First-principles data

amorphous oxide of Ga and Zn in the atomic ratio 5:1, O atom (neighbours Ga at 1.86 Å (which has 4 O), Ga at 1.86 Å (4 O), Ga at 1.97 Å (4 O); 2.4 Å from the defect) at an O vacancy (charge 0; the missing O was bonded to 3 Ga; nearest metals Ga at 1.4 Å, Ga at 1.6 Å, Ga at 2.0 Å, Ga at 2.8 Å and Zn at 3.1 Å) by HSE06 ΔSCF on r²SCAN geometries (remark: not checked against measurements; a learned potential made the glass) → O 1s core-level binding energy shift relative to the O average in the defect-free film 0.19 eV
first intermediate in the aqueous cleavage of the Si-N bond of Si(NH2)F2-N(SiH3)2 (a cluster model of silicon nitride) by HO2⁻ (keeping its O-O bond), 3 further explicit waters, etchant at 1 mol/L, associative path; at this point: adduct by B3LYP-D4/C-PCM → Si–N_LG distance (LG: leaving group) 1.760 Å, Si-O bond length (entering group) 1.736 Å, ∠(new ligand–central atom–leaving group) 117 deg
OsAl (Pm-3m), dissolved Mn, rich limits set by the pure elements or spontaneous vacancies, ignoring other compounds by RPBE on r²SCAN geometries (remark: the same calculation in r2SCAN missed its lab check) → activation energy for Al-vacancy-mediated diffusion at equilibrium under Os-rich conditions, referenced to the most stable site 6.59 eV, Q (V_Al mechanism, equilibrium, Al-rich, from the most stable site) 8.57 eV
low-cristobalite SiO₂(101) (single-silanol coverage: 4.9 nm⁻²), band of the O-H stretch of OH bonded to Hf and Si (one mode per cell) at the reacting site after the step O-H* + HfCp(NMe2)3 → O-Hf(NMe2)3* + CpH, simulation cell of 1.6 nm² by GGA-PBEsol (remark: not checked against measurements; the product may have lower forms; rough, from few k-points) → sum of the two in-plane components of the infrared intensity per cell 170 km/mol
monoclinic HfO2 (P21/c), W on Hf's site next to interstitial H, charge +1, spin 1, about C1 symmetry, nucleus: W with 7 O at 2.01 to 2.19 Å, part of the defect and with the most spin by HSE (remark: transition-metal guests' couplings missed their lab check; much of the isotropic part may be the PAW potential's error; the PAW potential made test molecules' isotropic parts too large; the orbital term is left out, and may be large; the isotropic part lacks core polarization; in a test radical the isotropic part was over 25% off the all-electron value) → ¹⁸³W A-tensor principal component with the smallest absolute value -159 MHz, tungsten-183 principal hyperfine parameter (middle by magnitude) -180 MHz, ¹⁸³W principal hyperfine coupling constant of largest magnitude -200 MHz
the product complex of the gas-phase protolysis Ta((CH3)3CN)(N(CH3)2)3 + CH3CH(CH3)OH → Ta(CH3CH(CH3)O)((CH3)3CN)(N(CH3)2)2 + HN(CH3)2, singlet by ωB97M-V//ωB97X-D3(BJ) (remark: not checked against measurements) → H_rel (298 K, separated reactants as zero) -122.3 kJ mol⁻¹
aqueous cleavage of the Zn-O bond of Zn(OH)(H2O)2-OGa(OH)2(H2O) (a cluster model of an oxide of In, Ga, Zn or Sn, such as IGZO or ITO) by HF with H3O⁺, 3 additional explicit water molecules, 1 M pre-associated etchant, alternative to the lowest pathway found, incoming group binds to the metal first by r²SCAN-D4/SMD//B3LYP-D4 (remark: this method missed its lab check; the metal has fewer neighbors than in many solids, so may react far more easily than its film; the metal may hold too few waters; ωB97M-V's barriers on metals are below measured ones; forms with a further bridge, which can be much lower, were left out) → Gibbs free energy of activation ΔG‡ at 25 °C for the greatest climb from the reactants or any previously reached minimum 33.3 kJ mol⁻¹
reaction Zr(N(CH3)2)2(Cp)* → Zr(N(CH3)2)(Cp)* + N(CH3)2* on Al-terminated D023-ZrAl3(110) by RPBE//rev-vdW-DF2 (remark: this method puts whole depositions too far uphill) → reaction energy at infinite separation of the adsorbed species -1.02 eV
reaction Ru(PhEt)(chd)* + O* → Ru(cyclo[C(CHCH3)CHCHCHCHCH])(chd)* + OH* on Ru(0001), PhEt: ethylbenzene, chd: 1,3-cyclohexadiene by harmonic transition-state theory on optB88-vdW//rev-vdW-DF2 (remark: the same calculation in rev-vdW-DF2 missed its lab check on barriers; an adsorbate's ring lies on the surface, and has nearly left its metal) → log10 kb (s⁻¹ per site, unit coverages) at 300 °C -14.6
amorphous Ga₂O₃, Ga atom (bonded to 4 O; 2.38 Å from the defect) at an O vacancy with one H 2.4 Å away (charge -1; as H on metal; the missing O was bonded to 4 Ga; the metals nearest to the vacant site are Ga at 1.2 Å, Ga at 1.5 Å, Ga at 3.2 Å, Ga at 3.4 Å and Ga at 3.4 Å) by HSE06 on r²SCAN geometries (remark: such values missed their lab check; a learned potential made the glass; metals trap two of the electrons) → ⁷¹Ga quadrupole coupling C_Q (eQV_zz/h) 19.0 MHz
single Pt atom adsorbed on Mo(110) at a biaxial strain of −1.5% by GGA-PBEsol (remark: the same calculation in r2SCAN+rVV10 missed its lab check on metal adatoms) → energy of adsorption from the free atom (negative for stable adsorption) -6.897 eV
reaction Co(CH₃N(CH₂)CH₂CH₂N(CH₃)CH₃)Cl₂* → CoCl₂* + CH₃N(CH₂)CH₂CH₂N(CH₃)CH₃* on Co/Si-terminated CoSi₂(110) by r²SCAN+rVV10//rev-vdW-DF2 (remark: the same calculation in rev-vdW-DF2 missed its lab check) → transition-state energy relative to the adsorbed reactant 0.56 eV
diamond-cubic Ge (Fd3̄m), substitutional silicon dopant complexed with interstitial hydrogen, at the measured lattice, charge 0, spin 1/2, about C3v symmetry, nucleus: Ge with 4 Ge at 2.44 to 2.45 Å, 7.66 Å from the atom with the most spin, mean of 3 alike by DD-PBE0 on HSE06 geometries (remark: this charge is never the stable one; probably depends on the cell's size; the isotropic part lacks core polarization) → a_iso(⁷³Ge) -9.72 MHz, uniaxial part (A∥ − A_iso)/2 of the Ge-73 hyperfine tensor -0.08 MHz
amorphous oxide of Ga and Zn in the atomic ratio 1:5, Zn atom (neighbours O at 1.90, 1.95 and 2.09 Å; H at 1.64 Å; nearest metal Zn at 2.92 Å; 1.64 Å from the defect) at an O vacancy holding one H (charge +1; as H on metal; the missing O was bonded to 5 Zn; nearest metals Zn at 1.9 Å, Zn at 2.3 Å, Zn at 2.3 Å, Zn at 2.4 Å and Zn at 2.7 Å) by r²SCAN (remark: such values missed their lab check; a learned potential made the glass) → ⁶⁷Zn NMR quadrupolar coupling parameter C_Q 25.9 MHz, electric-field-gradient (EFG) asymmetry η 0.32
reaction Hf(N(CH3)2)2(NH3)(Cp)* → Hf(N(CH3)2)2(NH2)(Cp)* + H* on Hf/N-terminated HfN(100) by harmonic transition-state theory on RPBE//rev-vdW-DF2 (remark: the barrier may be too low, as DFT didn't follow the whole path) → base-10 logarithm of the forward reaction rate constant in s⁻¹ at 200 °C 5.1, base-10 logarithm of the forward reaction rate constant in s⁻¹ at 300 °C 6.5, base-10 logarithm of the forward reaction rate constant in s⁻¹ at 400 °C 7.5, log10 kb (s⁻¹ per site, unit coverages) at 300 °C -9.7
hexagonal GaN, tin substitutional on gallium complexed with a nitrogen vacancy, lowest formation energy configuration for each q by r²SCAN (remark: not checked against measurements) → defect relaxation volume in charge state +1 at EF = E_VBM 5.3 Å³, relaxation volume in charge state +1 with the Fermi level at the conduction band minimum 11.0 Å³, change in formation energy per unit tensile biaxial strain in the (001) plane for charge state +1 with the Fermi level at the valence band maximum -102 meV/%, minimum ∂E_form/∂ε over orientations, uniaxial tension along [100] with lateral relaxation, charge state +1, Fermi level at Ev -79 meV/%, maximum strain derivative of the defect formation energy over orientations, uniaxial tension along [100], charge state +1, Fermi level at the VBM 17 meV/%
the aqueous cleavage of the Ge-O bond of GeH(SiH3)2-OH (a cluster model of SiGe) by HF2⁻, 3 further explicit waters, etchant at 1 mol/L, associative path by ωB97M-V/SMD//B3LYP-D4 (remark: this method missed its lab check; no saddle was found, so a constrained structure stands in for it) → Gibbs free energy of the first transition state (Ge-F bond formation) relative to the separated reactants at 25 °C 43.7 kJ mol⁻¹, free energy of the third transition state (Ge-O bond breaking) with respect to the isolated reactants at 25 °C 23.0 kJ mol⁻¹
amorphous In-Ga oxide (In:Ga = 1:2), O atom (bonded to 3 In; 3.66 Å from the defect) at an O vacancy holding one H (charge +1; as H on metal; the missing O was bonded to 1 In and 3 Ga; nearest metals Ga at 1.9 Å, Ga at 1.9 Å, Ga at 2.2 Å, In at 2.3 Å and Ga at 3.4 Å) by r²SCAN (remark: not checked against measurements; a learned potential made the glass; without the cell's charged background, about 0.2 eV higher per unit of positive charge; with the core hole its sign may differ) → O 1s binding energy shift in the initial-state approximation, relative to the O mean in the pristine film -0.51 eV, initial-state chemical shift of the O 1s XPS binding energy from the same atom's defect-free value 0.04 eV
amorphous oxide of In and Zn in the atomic ratio 1:3, In atom (bonded to 6 O; 4.00 Å from the defect) at an O vacancy with one H 3.2 Å away (charge -1; as H on metal; the missing O was bonded to 4 Zn; the metals nearest to the vacant site are Zn at 1.5 Å, Zn at 1.6 Å, Zn at 2.0 Å, Zn at 2.7 Å and Zn at 3.2 Å) by LAK on r²SCAN geometries (remark: such values missed their lab check, which had only other elements; a learned potential made the glass; it may ionize in a larger cell; metals trap two of the electrons, and in HSE06 such forms are almost never as stable as charge +1) → ¹¹⁵In quadrupolar coupling constant C_Q -153 MHz
hydroxylated hexagonal La₂O₃(0001) (10.0 OH nm⁻²), reaction O-H* + Zr(NEtMe)4 → O-Zr(NEtMe)3* + HNEtMe (first ligand exchange), surface supercell of 1.20 nm² by HSE06-D3(BJ)//r²SCAN+rVV10 (remark: r2SCAN+rVV10 missed its lab check on barriers; crowded by its periodic images) → activation barrier from the adsorbed state 0.21 eV, apparent activation energy (TS relative to the separated reactants) -2.00 eV, barrier for the back reaction of the adsorbed products 0.45 eV
amorphous oxide of Ga and Zn in the atomic ratio 2:1, Ga atom (neighbours O at 1.87, 1.91, 1.93, 1.93 and 2.07 Å; nearest metal Ga at 2.99 Å; 5.38 Å from the defect) at an O vacancy holding one H (charge 0; as H on metal; the missing O was bonded to 2 Ga and 1 Zn; nearest metals Zn at 1.7 Å, Ga at 1.8 Å, Ga at 2.2 Å, Zn at 3.8 Å and Zn at 3.8 Å) by LAK on r²SCAN geometries (remark: a learned potential made the glass; the structure isn't a minimum in HSE06; it may ionize in a larger cell; this form is never the stable one in HSE06) → local s spin magnetization inside the PAW sphere 0.006 electrons, l = 1 projected spin population in the atom's PAW augmentation sphere 0.003 electrons, local d spin magnetization in the PAW sphere 0.001 electrons
hydroxyl-terminated α-Al₂O₃(0001) at a bridging OH coverage of 15.3 nm⁻², Al atom (bonded to 3 O, and to O of the surface) of intact adsorbed Al(OiPr)3, adsorbate coverage of 0.73 per nm² by r²SCAN+rVV10 → d_min(Al–O) 1.73 Å, longest Al–O bond length 1.74 Å, adsorbate–surface Al–O bond length 1.83 Å, vertical offset Δz from the highest non-H atom of the pre-adsorption surface 1.9 Å
Al(CH₃)₃Cl* → Al(CH₃)₂Cl* + CH₃* on W(110) by harmonic transition-state theory on RPBE//rev-vdW-DF2 (remark: a bond is so stretched that an adsorbate may be little more than its pieces) → base-10 logarithm of the forward reaction rate constant in s⁻¹ at 200 °C 12.3, base-10 logarithm of the forward reaction rate constant in s⁻¹ at 300 °C 12.3, base-10 logarithm of the forward reaction rate constant in s⁻¹ at 400 °C 12.4
Cu1 I1 (F4̄3m), under (111)[11̄0] shear, all other stress components relaxed by RPBE (remark: the same calculation in r2SCAN missed its lab check; another distortion may set in much earlier) → ideal shear strength (ISS) taken as the first peak in true stress 2.24 GPa